First-principles data

Formula; Symmetry; Case; Theory; Remark; Result
SiGe4C; P3m1; +2.25% uniaxial strain along [1-100]; HSE06; -; lowest zone-center optical phonon frequency (negative if imaginary) 68.87 1/cm
Heusler FeCo2Ga; -; uniaxially strained by -0.75% along [111]; r²SCAN; -; lowest zone-center optical phonon frequency (negative if imaginary) 225.5 1/cm
In2Al2NAs3; Amm2, No. 38; -; HSE06; -; lowest zone-center optical phonon frequency (negative if imaginary) 41.19 1/cm
ordered Ga0.5Al0.5P0.25As0.75; Fmm2, No. 42; (001) in-plane biaxial strain of +1.5%; r²SCAN; -; "lowest zone-center optical phonon frequency (negative if imaginary) 99.00 1/cm; average ε_∞ 9.499; orientationally averaged refractive index in the long-wavelength limit 3.082"
Zn4NiAu; P4/mmm, No. 123; -; PBEsol; -; lowest zone-center optical phonon frequency (negative if imaginary) 75.92 1/cm
Pt7Ga; Fm-3m, No. 225; -; PET-OMat-S (machine-learned potential); -; lowest zone-center optical phonon frequency (negative if imaginary) 30.29 1/cm
La2CP3; Imm2; on the lattice of La2B3C; PET-OMAD-S (machine-learned potential); -; lowest zone-center optical phonon frequency (negative if imaginary) -445.2 1/cm
CuBC4N4; P-43m, No. 215; -; N12; -; "lowest zone-center optical phonon frequency (negative if imaginary) 101.5 1/cm; average ε_∞ 2.947; orientationally averaged refractive index in the long-wavelength limit 1.717; optical birefringence (extraordinary minus ordinary) 0.000"
ilmenite NiTiO3; -; uniaxially strained by -1% along [0001]; r²SCAN; not the ground state; lowest zone-center optical phonon frequency (negative if imaginary) 197.0 1/cm
WPt2Cu; P4/mmm, No. 123; (100) in-plane biaxial strain of -0.75%; HSE06; -; lowest zone-center optical phonon frequency (negative if imaginary) 105.8 1/cm
Sc2H2O2SeS; Pm; -; PBEsol; -; "lowest zone-center optical phonon frequency (negative if imaginary) 76.40 1/cm; average ε_∞ 5.538; orientationally averaged refractive index in the long-wavelength limit 2.353"
MnSeF; P3m1, No. 156; shear strain of +0.75% between the [11-20] and [1-100] directions; r2SCAN+rVV10; -; lowest zone-center optical phonon frequency (negative if imaginary) 149.4 1/cm
ordered Y3Al0.5Ga0.5Se2; C2/m, No. 12; (001) in-plane biaxial strain of +1%; PBEsol; -; lowest zone-center optical phonon frequency (negative if imaginary) 80.19 1/cm
HfSn2O6; R-3, No. 148; at 2 GPa; HSE06+D3(BJ); -; lowest zone-center optical phonon frequency (negative if imaginary) 47.80 1/cm
Cs2TlCl3; Immm, No. 71; (001) in-plane biaxial strain of -1.5%; HSE06; -; lowest zone-center optical phonon frequency (negative if imaginary) -40.57 1/cm
HfAl7; Fm-3m, No. 225; -; PET-OMat-S (machine-learned potential); -; lowest zone-center optical phonon frequency (negative if imaginary) 106.5 1/cm
CsCa2TaO5; Immm, No. 71; -; r²SCAN; -; "lowest zone-center optical phonon frequency (negative if imaginary) 87.53 1/cm; average ε_∞ 3.906; orientationally averaged refractive index in the long-wavelength limit 1.976"
TiSTe; C2/m; -; r2SCAN+rVV10; -; lowest zone-center optical phonon frequency (negative if imaginary) 81.66 1/cm
M'-type YTaO4; -; -; r²SCAN; -; "lowest zone-center optical phonon frequency (negative if imaginary) 119.6 1/cm; orientation-averaged phonon thermal conductivity at room temperature 6.665 W/m·K; average κ_L at room temperature (isotopically pure) 6.668 W/m·K"
Ba3Au2Zn2As4; P-3m1; +1.5% uniaxial strain along [1-100]; SevenNet-l3i5 (machine-learned potential); -; lowest zone-center optical phonon frequency (negative if imaginary) 27.99 1/cm
Nb5Al; Cmmm, No. 65; -; PET-OMat-S (machine-learned potential); -; lowest zone-center optical phonon frequency (negative if imaginary) 107.5 1/cm
Mg4ZnS5; R3m; -; r²SCAN; -; "lowest zone-center optical phonon frequency (negative if imaginary) 47.41 1/cm; average ε_∞ 4.068; orientationally averaged refractive index in the long-wavelength limit 2.017; optical birefringence (extraordinary minus ordinary) -0.024"
delta′-Ti2N; -; -; r²SCAN; -; lowest zone-center optical phonon frequency (negative if imaginary) 217.1 1/cm
Ta2Si; I4/mcm, No. 140; +2.4% equibiaxial strain in (110), other strain components zero; r²SCAN; -; lowest zone-center optical phonon frequency (negative if imaginary) 95.83 1/cm
ordered Cd0.2Zn0.8S0.4Te0.6; R3m, No. 160; -; r²SCAN; -; lowest zone-center optical phonon frequency (negative if imaginary) 28.50 1/cm
TiHfTaSe6; P3m1, No. 156; -; r2SCAN+rVV10; -; lowest zone-center optical phonon frequency (negative if imaginary) 19.49 1/cm
SrCa2As2; P-3m1, No. 164; +2.4% equibiaxial strain in (0001), other strain components zero; r²SCAN; -; "lowest zone-center optical phonon frequency (negative if imaginary) 88.37 1/cm; average ε_∞ 6.463; orientationally averaged refractive index in the long-wavelength limit 2.542; optical birefringence (extraordinary minus ordinary) 0.083"
Li4HF3; Pm-3m, No. 221; -; HSE06; -; lowest zone-center optical phonon frequency (negative if imaginary) 243.4 1/cm
ordered Sc0.2In0.6Ga0.2N; R3m, No. 160; (0001) in-plane biaxial strain of -1.5%; HSE06; -; lowest zone-center optical phonon frequency (negative if imaginary) 51.57 1/cm
ordered Cd0.5Zn0.5GeSb2; I-4, No. 82; -; r²SCAN; -; lowest zone-center optical phonon frequency (negative if imaginary) 44.56 1/cm
SO2; Aea2, No. 41; -; rVV10; -; lowest zone-center optical phonon frequency (negative if imaginary) 71.57 1/cm
ordered In0.5Al0.5P0.75Sb0.25; Pmm2, No. 25; -; PBEsol; -; "lowest zone-center optical phonon frequency (negative if imaginary) 43.80 1/cm; orientation-averaged phonon thermal conductivity at room temperature 14.01 W/m·K; average κ_L at room temperature (isotopically pure) 14.08 W/m·K"